Calculated properties

V_O with 2 Al replacing 2 adjacent Hf near the a-HfO2/a-InGaZnO4 interface, 5.7 Å into the amorphous HfO2 from interface 1 by HSE06 hybrid DFT (remark: one site in one model; the defect moves or rebonds away from this site; includes a wider rearrangement of the stack; involves a charge at which the stack's own anions bond to each other; this method missed its lab check) -> transition level above valence band of amorphous InGaZnO4 (+4/+3) 1.50 eV